DFT results

Compound & Space group & Theory & Computed band gap [eV] & experimental value \\
\hline
elpasolite Rb$_2$NaYF$_6$ & - & r2SCAN0 & 10.2 & - \\
LiWCl6 & R3 & r2SCAN & 0.1 & - \\
tetragonal K$_2$BeSnTe$_4$ & I$\bar{4}$2m & HSE06 & 1.4 & - \\
LiGaH4 & I-4 & r2SCAN & 5.3 & - \\
CaBiO2Cl & P21/m & G0W0 with spin-orbit coupling & 5.1 & - \\
orthorhombic Na$_2$CrSe$_2$ & Cmc2$_1$ & PBE & 1.0 & - \\
CuCl2 & P21/c & r2SCAN & 0.6 & - \\
LiCuF4 & I4/mcm & HSE06 & 3.7 & - \\
tetragonal RbAuBrCl$_2$ & P4/m & HSE06 & 0.3 & - \\
RbGeH3 & Pnma & HSE06 & 3.3 & - \\
BiPdSe & P213 & PBE & 0.0 & band gap = 0 eV (a metal, no gap) \\
Na2HfF6 & R3 & an optimally tuned hybrid with spin-orbit coupling & 13.0 & - \\